Relaxed structures from a DFT study of these cases:
- N on O's site with added H near the interface of amorphous HfO2 on amorphous In3GaZn2O8
- N on O's site near the interface of amorphous HfO2 on amorphous In3GaZn2O8

They can include metastable forms and reference structures, such as a clean host or a free molecule. Learned potentials proposed many of the starting structures, and made any amorphous part.

A periodic cell (Ga10HHf40In30NO159Zn20), relaxed in r2SCAN:
261
Lattice="11 0 0 0 11 0 0 0 26.6804" pbc="T T T"
O 4.348 5.719 0.326
In 1.722 9.239 0.272
O 5.06 10.994 0.518
Ga 0.84 4.066 0.745
O 3.471 8.243 0.725
O 10.509 5.377 0.917
In 9.628 1.819 0.956
Zn 5.057 1.864 1.07
O 0.404 7.768 1.129
O 6.996 5.289 1.435
Zn 6.907 7.386 1.433
O 7.423 9.631 1.478
O 8.856 7.324 1.599
In 9.621 9.372 1.804
O 0.574 2.6 1.919
O 0.706 10.188 1.923
In 1.866 0.935 2.004
O 1.938 5.027 1.996
In 4.851 9.487 1.956
In 3.656 6.482 2.103
Zn 7.221 0.406 2.25
In 8.877 5.245 2.339
O 3.556 2.151 2.4
Ga 0.731 6.438 2.408
O 9.235 0.388 2.484
O 6.402 2.253 2.519
Zn 5.919 4.101 2.458
O 9.126 3.179 2.771
O 5.376 7.59 2.764
O 3.124 10.393 2.953
Zn 3.014 3.776 3.308
O 2.119 7.315 3.298
O 4.588 4.998 3.474
O 5.788 10.692 3.524
O 10.514 5.886 3.672
In 1.553 9.221 3.747
Zn 4.265 0.862 3.796
O 10.275 9.07 3.906
Zn 7.732 2.401 3.975
In 10.969 3.393 3.983
O 7.894 5.597 4.242
O 0.672 1.279 4.258
In 9.944 0.11 4.529
In 5.763 6.555 4.66
In 9.238 7.352 4.674
O 1.847 3.881 4.823
O 8.006 0.671 4.949
O 7.277 8.067 4.859
In 6.63 9.918 5.299
O 3.489 1.361 5.433
O 7.055 3.061 5.692
O 9.793 3.657 5.665
O 3.848 6.872 5.73
O 1.851 9.172 5.812
Ga 8.078 4.624 5.859
In 1.529 1.288 6.215
In 2.602 5.232 6.228
O 6.303 5.471 6.348
O 4.725 9.69 6.321
O 10.685 0.067 6.534
O 9.886 7.942 6.552
Ga 3.376 8.42 6.596
Ga 4.227 0.406 6.834
Zn 5.48 3.556 6.849
In 7.611 1.381 6.988
Zn 0.297 9.189 6.98
O 7.466 10.299 7.165
O 5.539 1.539 7.388
O 3.801 4.177 7.501
O 8.784 5.326 7.461
O 0.996 5.539 7.462
In 10.54 3.999 7.695
O 2.698 0.346 7.825
O 0.833 2.304 7.942
Ga 9.116 7.08 7.94
O 9.045 2.317 8.115
Zn 6.41 6.041 8.143
O 2.945 8.071 8.399
In 10.332 0.584 8.585
O 7.52 7.578 8.748
O 6.33 4.033 8.768
O 0.537 9.748 8.871
Zn 1.406 6.694 8.979
In 7.023 9.717 9.085
O 10.389 7.016 9.274
Zn 5.37 1.276 9.397
Zn 2.072 2.049 9.412
In 4.332 4.434 9.549
In 2.639 9.932 9.456
O 7.225 0.933 9.594
O 4.851 10.354 9.602
In 8.002 3.367 9.744
O 9.106 10.004 9.717
O 10.024 4.238 9.838
O 5.314 6.386 9.754
O 3.976 2.432 9.898
O 2.665 5.627 10.196
Ga 10.536 8.786 10.28
O 10.407 1.251 10.536
O 2.275 0.512 10.739
In 3.736 7.346 10.696
O 1.297 7.896 10.739
Ga 9.797 5.937 10.793
In 6.988 7.099 11.023
O 6.586 9.111 11.124
In 8.516 0.505 11.221
O 1.615 3.001 11.202
O 7.999 5.319 11.164
O 9.175 7.693 11.337
O 3.465 9.145 11.618
Ga 5.089 10.129 11.577
In 10.554 3.056 11.662
N 8.232 2.624 11.758
Zn 0.742 0.406 11.867
In 3.545 1.94 11.952
H 7.267 2.538 12.099
O 4.046 4.077 12.089
In 2.034 4.835 12.091
O 10.847 9.692 12.077
O 5.426 0.9 12.22
O 10.848 5.244 12.191
O 5.244 6.822 12.45
In 1.391 8.353 12.795
Zn 8.161 4.347 12.915
O 8.053 10.636 13.036
In 9.147 8.785 13.131
O 10.787 1.531 13.168
Ga 4.995 5.152 13.205
O 2.262 6.48 13.438
O 2.594 0.989 13.57
O 6.445 4.181 13.735
O 5.186 9.849 13.65
O 10.705 7.57 13.935
Zn 5.826 8.021 13.946
O 1.223 3.905 13.954
O 7.681 7.623 13.986
Hf 6.372 0.392 14.213
O 9.284 4.658 14.423
Hf 0.101 5.66 14.409
Zn 3.382 10.375 14.36
Zn 9.782 0.726 14.707
Hf 1.187 2.043 14.704
O 2.266 8.773 14.713
O 5.239 1.948 15.048
O 4.351 5.318 14.963
O 8.081 0.415 15.4
Hf 3.132 6.964 15.384
O 0.484 10.943 15.376
Zn 8.321 6.723 15.526
O 10.437 2.422 15.696
Hf 5.861 3.915 15.714
O 4.9 7.978 15.663
O 1.545 5.839 15.966
O 2.482 2.423 16.221
O 5.834 10.765 16.156
O 7.525 2.816 16.338
O 10.048 5.997 16.278
O 3.111 10.77 16.302
Hf 9.284 3.906 16.42
O 6.994 5.454 16.359
Hf 1.374 9.75 16.664
Hf 4.36 1.255 16.82
O 7.657 7.958 17.016
Hf 5.818 8.939 17.187
Hf 7.806 0.941 17.319
O 4.73 3.417 17.309
O 2.524 7.845 17.321
O 10.82 8.318 17.385
O 0.121 4.11 17.623
Hf 0.651 6.45 17.714
O 9.494 10.697 17.656
Hf 1.999 3.334 17.916
O 8.627 4.648 18.217
O 5.954 1.285 18.298
O 9.229 2.073 18.287
Hf 7.087 6.027 18.33
Hf 9.044 8.822 18.321
O 5.316 7.388 18.413
O 4.503 9.895 18.527
O 7.233 10.037 18.507
O 1.3 10.678 18.474
O 3.375 1.917 18.665
O 2.195 5.17 18.761
O 0.897 2.132 19.131
Hf 10.487 0.561 19.241
O 5.988 4.834 19.347
Hf 3.6 8.144 19.346
Hf 5.252 3.014 19.424
Hf 10.039 3.673 19.448
O 10.676 5.867 19.526
O 8.352 7.196 19.477
O 1.472 7.705 19.736
O 10.015 9.488 19.995
Hf 5.913 10.701 20.03
Hf 2.513 0.671 20.065
O 6.829 2.439 20.499
O 4.524 1.033 20.714
O 9.831 1.934 20.729
O 8.711 4.505 20.745
Hf 1.525 5.771 20.663
O 3.623 6.597 20.669
O 2.727 9.695 20.719
O 5.109 9.046 20.919
O 0.654 0.177 21.008
O 4.296 3.689 21.131
O 0.488 3.986 21.052
Hf 9.291 6.353 21.143
Hf 0.709 9.072 21.19
O 7.35 10.668 21.381
O 2.31 1.919 21.703
O 0.099 6.977 21.897
Hf 7.488 3.472 21.997
Hf 0.333 2.134 22.084
O 8.025 7.617 22.092
Hf 4.404 5.487 22.206
O 6.416 5.195 22.388
Hf 4.154 2.14 22.64
O 2.267 5.63 22.55
Hf 3.916 9.123 22.577
Hf 8.207 9.531 22.667
O 1.967 8.556 22.818
O 10.222 9.402 22.798
O 4.197 0.022 23.111
O 8.863 5.371 23.096
O 6.19 2.347 23.257
O 8.889 2.608 23.291
O 4.811 7.358 23.279
O 4.039 4.044 23.616
O 0.612 0.659 23.733
O 0.439 3.236 23.82
Hf 7.261 6.583 23.804
Hf 1.352 6.865 23.832
O 7.275 8.644 24.271
O 8.614 10.916 24.267
Hf 9.729 4.192 24.543
O 3.216 1.828 24.555
Hf 7.518 1.702 24.693
Hf 10.509 10.239 24.695
O 6.133 0.178 24.93
O 10.933 5.899 24.911
O 3.748 9.186 24.857
O 5.76 5.778 24.999
O 2.804 6.293 25.059
O 0.587 8.493 25.244
Hf 4.125 0.106 25.257
Hf 1.18 1.879 25.276
O 8.057 3.499 25.514
O 8.397 6.264 25.507
Hf 3.87 4.295 25.588
Hf 4.488 7.368 25.586
Hf 7.284 9.876 26.08
O 10.844 0.553 26.211
O 10.607 3.11 26.203
O 9.292 9.135 26.224
O 5.308 3.124 26.335
O 2.178 3.497 26.286
Zn 6.768 4.685 26.307
Hf 10.03 7.099 26.358
O 2.385 0.297 26.512
O 6.039 8.277 26.565
O 7.922 0.95 26.661

A periodic cell (Ga10HHf40In30NO159Zn20, charge +1, net moment 1 μB), relaxed in r2SCAN:
261
Lattice="11 0 0 0 11 0 0 0 26.6804" pbc="T T T"
O 4.355 5.744 0.333
In 1.727 9.251 0.264
O 5.07 0.013 0.513
Ga 0.846 4.084 0.744
O 3.479 8.265 0.728
In 9.634 1.836 0.946
O 10.515 5.396 0.914
Zn 5.064 1.879 1.075
O 0.407 7.789 1.132
O 7.008 5.303 1.429
Zn 6.908 7.391 1.423
O 7.418 9.657 1.48
O 8.856 7.343 1.593
In 9.617 9.392 1.788
O 0.59 2.613 1.917
O 0.703 10.218 1.904
In 1.891 0.956 1.971
O 1.948 5.057 1.98
In 4.867 9.511 1.957
In 3.659 6.514 2.11
Zn 7.218 0.426 2.257
In 8.886 5.263 2.337
O 3.574 2.164 2.419
Zn 5.914 4.124 2.444
Ga 0.734 6.455 2.409
O 9.236 0.41 2.471
O 6.426 2.281 2.494
O 9.15 3.2 2.762
O 5.389 7.615 2.765
O 3.131 10.416 2.937
Zn 3.023 3.805 3.285
O 2.115 7.339 3.307
O 4.599 5.026 3.472
O 5.784 10.718 3.539
O 10.511 5.912 3.67
In 1.539 9.252 3.7
Zn 4.241 0.867 3.831
Zn 7.745 2.445 3.941
O 10.265 9.089 3.891
In 10.995 3.387 3.983
O 7.894 5.626 4.243
O 0.693 1.279 4.27
In 9.95 0.13 4.498
In 5.767 6.582 4.659
In 9.237 7.378 4.656
O 1.855 3.947 4.786
O 8.004 0.692 4.918
O 7.282 8.094 4.902
In 6.633 9.947 5.311
O 3.507 1.349 5.499
O 9.779 3.641 5.645
O 7.031 3.108 5.653
O 3.835 6.922 5.687
O 1.844 9.334 5.766
Ga 8.083 4.654 5.856
In 1.541 1.127 6.225
In 2.602 5.271 6.202
O 6.317 5.519 6.365
O 4.752 9.713 6.354
O 10.635 0.042 6.52
Ga 3.347 8.483 6.524
O 9.904 7.905 6.553
Ga 4.271 0.423 6.909
In 7.642 1.448 6.892
Zn 5.485 3.603 6.856
Zn 0.293 9.177 6.966
O 7.458 10.382 7.208
O 5.589 1.582 7.431
O 3.811 4.238 7.495
O 8.81 5.271 7.483
O 1.008 5.509 7.474
In 10.579 3.957 7.655
O 2.741 0.309 7.906
O 0.833 2.234 7.925
Ga 9.15 7.02 7.934
O 9.046 2.316 8.092
Zn 6.323 6.084 8.165
O 2.831 8.099 8.264
In 10.307 0.591 8.569
O 7.544 7.538 8.748
O 6.306 4.097 8.792
O 0.478 9.767 8.86
Zn 1.473 6.718 8.954
In 7.009 9.627 9.06
Zn 2.139 1.935 9.337
O 10.421 6.999 9.28
Zn 5.423 1.325 9.414
In 4.293 4.465 9.548
In 2.619 9.8 9.515
O 5.006 10.403 9.588
In 8.002 3.401 9.708
O 9.035 10.031 9.713
O 7.272 1.258 9.828
O 10.022 4.204 9.842
O 5.269 6.443 9.822
O 3.985 2.439 9.884
O 2.637 5.649 10.235
Ga 10.515 8.793 10.254
O 10.383 1.238 10.542
O 2.287 0.459 10.726
O 1.323 8.023 10.712
Ga 9.819 5.92 10.781
In 7.003 7.076 11.011
In 3.747 7.199 11.102
O 1.65 2.963 11.184
O 8.021 5.283 11.181
O 6.666 9.11 11.156
In 8.579 0.427 11.3
O 9.183 7.672 11.323
In 10.605 3.042 11.609
O 3.551 9.169 11.557
Ga 5.163 10.135 11.567
N 8.105 2.565 11.798
Zn 0.77 0.406 11.881
In 3.544 1.915 11.926
H 7.107 2.448 12.02
O 4.066 4.068 12.083
In 2.04 4.784 12.116
O 10.787 9.717 12.074
O 5.427 0.903 12.249
O 10.854 5.213 12.183
O 5.381 6.768 12.529
In 1.349 8.366 12.784
Zn 8.086 4.363 12.92
O 10.756 1.554 13.146
In 9.147 8.743 13.137
O 8.077 10.609 13.108
O 2.573 6.589 13.185
Ga 4.989 5.104 13.254
O 2.556 0.964 13.534
O 5.207 9.837 13.654
O 6.424 4.109 13.779
O 10.734 7.493 13.871
O 1.234 3.913 13.959
O 7.72 7.576 14.012
Zn 5.884 8.035 13.993
Hf 6.354 0.404 14.248
Zn 3.384 10.366 14.331
O 9.241 4.545 14.404
Hf 0.008 5.583 14.4
Zn 9.763 0.709 14.701
Hf 1.175 2.018 14.71
O 2.25 8.769 14.663
O 4.322 5.297 14.986
O 5.202 1.935 15.088
Hf 3.145 6.997 15.349
O 0.47 10.928 15.347
O 8.06 0.466 15.422
Zn 8.284 6.716 15.592
O 10.442 2.406 15.691
O 4.905 7.974 15.672
Hf 5.817 3.902 15.774
O 1.503 5.906 15.847
O 2.462 2.392 16.219
O 10.004 5.948 16.238
O 5.822 10.75 16.163
O 3.096 10.74 16.271
O 7.482 2.823 16.389
O 6.937 5.462 16.386
Hf 9.265 3.857 16.45
Hf 1.359 9.741 16.671
Hf 4.334 1.211 16.849
O 7.651 7.965 17.031
Hf 5.814 8.94 17.21
Hf 7.796 0.945 17.348
O 4.657 3.418 17.341
O 2.499 7.847 17.27
O 10.798 8.296 17.367
O 0.148 4.126 17.594
Hf 0.662 6.435 17.675
O 9.486 10.705 17.666
Hf 2.03 3.334 17.914
O 9.249 2.108 18.246
O 8.636 4.671 18.215
O 5.942 1.282 18.309
Hf 9.045 8.825 18.338
Hf 7.077 6.029 18.357
O 5.31 7.396 18.431
O 4.49 9.916 18.519
O 7.226 10.039 18.518
O 1.292 10.684 18.462
O 3.365 1.887 18.669
O 2.198 5.198 18.72
O 0.903 2.151 19.122
Hf 10.495 0.58 19.234
Hf 5.241 3.005 19.447
Hf 10.063 3.698 19.444
O 5.984 4.822 19.351
Hf 3.607 8.162 19.379
O 10.687 5.886 19.504
O 8.347 7.205 19.488
O 1.493 7.728 19.728
O 10.021 9.496 19.995
Hf 5.906 10.71 20.042
Hf 2.508 0.681 20.091
O 6.836 2.439 20.495
O 4.523 1.049 20.724
O 9.832 1.957 20.706
O 8.72 4.517 20.733
Hf 1.536 5.791 20.65
O 3.628 6.593 20.664
O 2.721 9.715 20.732
O 5.087 9.047 20.907
O 0.643 0.192 21.003
O 0.497 4.004 21.04
O 4.288 3.697 21.137
Hf 9.299 6.363 21.146
Hf 0.708 9.082 21.195
O 7.339 10.668 21.387
O 2.304 1.932 21.715
O 0.111 6.991 21.88
Hf 7.497 3.483 21.99
Hf 0.322 2.15 22.087
O 8.032 7.625 22.092
Hf 4.407 5.499 22.219
O 6.421 5.204 22.385
O 2.267 5.643 22.543
Hf 3.913 9.136 22.595
Hf 4.155 2.155 22.653
Hf 8.212 9.537 22.67
O 1.97 8.569 22.823
O 10.229 9.408 22.796
O 4.202 0.036 23.111
O 8.871 5.382 23.085
O 6.197 2.361 23.249
O 8.906 2.619 23.274
O 4.812 7.371 23.276
O 4.043 4.058 23.625
O 0.61 0.678 23.724
O 0.447 3.257 23.815
Hf 7.268 6.593 23.805
Hf 1.36 6.872 23.834
O 7.28 8.654 24.27
O 8.624 10.927 24.257
Hf 9.734 4.21 24.541
O 3.22 1.839 24.556
Hf 7.53 1.71 24.68
Hf 10.516 10.253 24.693
O 6.14 0.192 24.922
O 10.94 5.912 24.909
O 3.752 9.201 24.858
O 5.765 5.794 25
O 2.811 6.307 25.059
O 0.591 8.505 25.242
Hf 4.133 0.122 25.259
Hf 1.184 1.899 25.268
O 8.058 3.511 25.494
O 8.409 6.269 25.499
Hf 3.873 4.317 25.598
Hf 4.496 7.383 25.594
Hf 7.288 9.895 26.079
O 10.853 0.571 26.202
O 10.612 3.129 26.199
O 9.295 9.152 26.221
O 5.307 3.147 26.346
O 2.184 3.507 26.288
Zn 6.774 4.691 26.303
Hf 10.037 7.113 26.357
O 2.392 0.312 26.509
O 7.934 0.964 26.644
O 6.047 8.294 26.563

A periodic cell (Ga10HHf40In30NO159Zn20, charge +1, net moment 1 μB), relaxed in r2SCAN:
261
Lattice="11 0 0 0 11 0 0 0 26.6804" pbc="T T T"
O 4.341 5.727 0.333
In 1.719 9.248 0.277
O 5.058 0.001 0.523
Ga 0.838 4.075 0.747
O 3.468 8.25 0.732
O 10.507 5.386 0.915
In 9.625 1.827 0.955
Zn 5.047 1.874 1.066
O 0.403 7.775 1.133
O 6.985 5.298 1.436
Zn 6.904 7.396 1.436
O 7.422 9.635 1.481
O 8.854 7.333 1.604
In 9.62 9.382 1.803
O 0.568 2.611 1.918
O 0.704 10.195 1.929
In 1.86 0.944 2.01
O 1.932 5.033 2.007
In 4.846 9.495 1.962
In 3.65 6.49 2.111
Zn 7.213 0.413 2.237
In 8.87 5.253 2.329
O 3.548 2.162 2.397
Ga 0.727 6.447 2.412
O 9.23 0.397 2.482
O 6.387 2.259 2.518
Zn 5.908 4.11 2.458
O 9.118 3.189 2.762
O 5.373 7.598 2.771
O 3.123 10.402 2.96
Zn 3.005 3.781 3.313
O 2.114 7.318 3.312
O 4.579 5.005 3.484
O 5.789 10.698 3.528
O 10.509 5.883 3.672
Zn 4.273 0.879 3.784
In 1.556 9.228 3.753
O 10.277 9.078 3.907
Zn 7.729 2.402 3.955
In 10.962 3.411 3.968
O 0.668 1.292 4.248
O 7.886 5.613 4.232
In 9.946 0.119 4.521
In 5.762 6.562 4.659
In 9.236 7.362 4.664
O 1.84 3.867 4.84
O 8.006 0.675 4.942
O 7.274 8.07 4.891
In 6.632 9.927 5.301
O 3.488 1.38 5.42
O 7.048 3.07 5.668
O 9.784 3.665 5.654
O 3.854 6.881 5.747
Ga 8.071 4.633 5.839
O 1.861 9.184 5.825
In 1.523 1.339 6.196
In 2.606 5.239 6.218
O 6.291 5.463 6.346
O 4.73 9.709 6.339
O 10.688 0.089 6.531
O 9.885 7.965 6.541
Ga 3.387 8.433 6.596
Ga 4.225 0.431 6.816
Zn 5.474 3.565 6.826
In 7.612 1.405 6.956
Zn 0.292 9.213 6.966
O 7.468 10.325 7.173
O 5.543 1.554 7.383
O 8.774 5.35 7.439
O 0.994 5.56 7.444
O 3.793 4.165 7.496
In 10.533 4.022 7.666
O 2.701 0.407 7.826
O 0.814 2.323 7.938
Ga 9.106 7.104 7.919
O 9.043 2.324 8.1
Zn 6.446 6.027 8.14
O 2.97 8.102 8.42
In 10.308 0.593 8.58
O 7.515 7.59 8.748
O 6.349 4.027 8.776
O 0.528 9.768 8.872
Zn 1.369 6.678 8.978
In 7.017 9.728 9.078
O 10.364 7.038 9.265
Zn 5.37 1.296 9.38
Zn 2.101 2.074 9.355
In 2.626 9.988 9.43
In 4.35 4.44 9.529
O 7.223 0.981 9.618
O 4.838 10.384 9.617
In 8.021 3.335 9.744
O 9.092 10.016 9.733
O 10.041 4.272 9.803
O 5.335 6.384 9.753
O 3.982 2.445 9.907
O 2.687 5.632 10.169
Ga 10.526 8.789 10.27
In 3.724 7.409 10.537
O 10.342 1.251 10.552
O 2.227 0.54 10.73
O 1.283 7.862 10.714
Ga 9.789 5.941 10.781
In 6.997 7.106 11.021
O 6.58 9.133 11.112
O 1.64 3.036 11.159
O 7.994 5.297 11.187
In 8.439 0.493 11.253
O 9.158 7.685 11.343
In 10.613 3.075 11.609
O 3.45 9.142 11.594
Ga 5.079 10.139 11.585
N 8.363 2.634 11.779
Zn 0.7 0.396 11.863
In 3.504 1.931 11.934
O 4.05 4.071 12.123
In 2.035 4.872 12.058
O 10.867 9.666 12.071
O 5.419 0.929 12.248
O 10.857 5.26 12.181
O 5.32 6.852 12.465
In 1.45 8.332 12.759
Zn 8.251 4.269 12.88
H 6.061 3.247 13.115
In 9.193 8.772 13.142
O 8.058 10.614 13.069
O 10.792 1.545 13.159
Ga 4.862 5.264 13.207
O 2.402 6.489 13.406
O 2.589 0.997 13.572
O 6.37 4.044 13.577
O 5.17 9.853 13.634
O 1.23 3.918 13.927
O 10.767 7.544 13.909
O 7.715 7.662 14.025
Zn 5.863 8.054 13.96
Hf 6.373 0.381 14.223
O 9.221 4.701 14.428
Hf 0.088 5.64 14.411
Zn 3.371 10.383 14.362
Zn 9.773 0.751 14.703
Hf 1.187 2.058 14.704
O 2.26 8.78 14.706
O 4.411 5.326 14.986
O 5.251 1.975 15.05
O 8.075 0.444 15.412
Hf 3.13 7.011 15.402
O 0.473 10.97 15.38
Zn 8.335 6.735 15.547
O 10.428 2.464 15.667
O 4.91 7.987 15.661
Hf 5.81 3.908 15.797
O 1.548 5.849 15.944
O 5.809 10.763 16.14
O 2.486 2.438 16.218
O 7.503 2.831 16.346
O 6.989 5.446 16.333
O 10.054 5.993 16.272
O 3.093 10.771 16.299
Hf 9.264 3.918 16.434
Hf 1.346 9.762 16.675
Hf 4.341 1.235 16.834
O 7.651 7.949 17.034
Hf 5.816 8.945 17.199
Hf 7.805 0.954 17.335
O 4.714 3.435 17.331
O 2.508 7.862 17.306
O 10.807 8.32 17.382
O 0.117 4.117 17.62
Hf 0.655 6.453 17.71
O 9.49 10.707 17.666
Hf 1.988 3.339 17.922
O 8.624 4.672 18.217
O 5.948 1.295 18.295
O 9.231 2.096 18.272
Hf 7.085 6.042 18.329
Hf 9.04 8.829 18.335
O 5.306 7.395 18.411
O 4.498 9.912 18.519
O 7.226 10.047 18.501
O 1.29 10.689 18.475
O 3.373 1.912 18.656
O 2.193 5.178 18.752
O 0.896 2.14 19.135
Hf 10.483 0.572 19.251
O 5.985 4.834 19.325
Hf 3.602 8.159 19.372
Hf 5.253 3.015 19.456
Hf 10.04 3.689 19.455
O 10.675 5.881 19.52
O 8.34 7.204 19.486
O 1.479 7.717 19.733
O 10.013 9.495 19.999
Hf 5.904 10.706 20.035
Hf 2.508 0.684 20.077
O 6.835 2.449 20.507
O 4.523 1.046 20.716
O 9.827 1.949 20.726
O 8.704 4.517 20.738
Hf 1.525 5.782 20.666
O 3.623 6.597 20.669
O 2.72 9.712 20.724
O 5.09 9.047 20.908
O 0.646 0.188 21.011
O 0.485 3.998 21.049
O 4.295 3.699 21.14
Hf 9.288 6.361 21.151
Hf 0.705 9.081 21.198
O 7.343 10.664 21.377
O 2.306 1.931 21.709
O 0.099 6.988 21.892
Hf 7.493 3.487 22.012
Hf 0.327 2.144 22.094
O 8.026 7.624 22.099
Hf 4.4 5.501 22.223
O 6.412 5.205 22.391
O 2.261 5.641 22.552
Hf 3.91 9.134 22.591
Hf 4.152 2.15 22.654
Hf 8.205 9.539 22.674
O 1.965 8.567 22.821
O 10.22 9.409 22.799
O 4.196 0.032 23.113
O 8.856 5.37 23.093
O 6.19 2.358 23.259
O 8.894 2.614 23.294
O 4.808 7.369 23.279
O 4.034 4.052 23.622
O 0.607 0.67 23.734
O 0.442 3.248 23.822
Hf 7.258 6.591 23.811
Hf 1.35 6.874 23.84
O 7.272 8.652 24.273
O 8.613 10.924 24.269
Hf 9.729 4.2 24.55
O 3.215 1.835 24.561
Hf 7.516 1.708 24.698
Hf 10.508 10.247 24.7
O 6.13 0.186 24.933
O 10.929 5.908 24.91
O 3.745 9.194 24.859
O 5.754 5.788 25.002
O 2.802 6.301 25.061
O 0.586 8.501 25.247
Hf 4.123 0.114 25.265
Hf 1.179 1.887 25.281
O 8.054 3.506 25.514
O 8.397 6.269 25.507
Hf 3.865 4.303 25.595
Hf 4.484 7.376 25.596
Hf 7.281 9.881 26.083
O 10.843 0.559 26.214
O 10.605 3.117 26.202
O 9.29 9.143 26.226
O 5.307 3.132 26.334
O 2.175 3.505 26.291
Zn 6.764 4.69 26.308
Hf 10.029 7.108 26.36
O 2.382 0.305 26.516
O 6.037 8.284 26.567
O 7.917 0.956 26.665
